ScPt5Sb (P4/mmm) by PBEsol -> volume 17.0 Å³ per atom